Calculated properties

According to hybrid DFT (HSE06), SrAu2O4 (#88) has a calculated minimum direct energy gap of 3.27 eV.
At the hybrid DFT (HSE06) level, Ag2SnTeSe2 (#36) shows a calculated minimum direct energy gap of 0.75 eV.
At the hybrid DFT (HSE06) level, GaPSe4 (#112) shows a calculated minimum direct energy gap of 2.24 eV and a calculated electronic band gap Eg with SOC included of 2.17 eV.
At the hybrid DFT (HSE06) level, ordered Mg0.25Cd0.5Zn0.25Te (#82) shows a calculated minimum direct energy gap of 2.05 eV, a density ρ of 5.13 g/cm³ and a decomposition energy (negative if stable) of 6 meV per atom.
At the hybrid DFT (HSE06) level, NaBi5Ta4O18 (#8) shows a calculated minimum direct energy gap of 4.33 eV.
According to hybrid DFT (HSE06), Ga2AlTe3 (#12) has a calculated minimum direct energy gap of 1.96 eV.
According to r2SCAN+rVV10, Bi4Sb2S9 (#15) has a calculated minimum direct energy gap of 1.82 eV.
At the HSEsol level, Sr8Pa3IrF44 (#1) shows a calculated minimum direct energy gap of 2.15 eV, a density ρ of 4.66 g/cm³ and a decomposition energy (negative if stable) of 87 meV per atom.